Calculated properties

At the DD-r²SCANH with spin-orbit coupling level, I7 S1 Ta3 in P3m1 shows a lowest direct band-to-band transition energy minus band gap in DD-r2SCANH of 0.01 eV.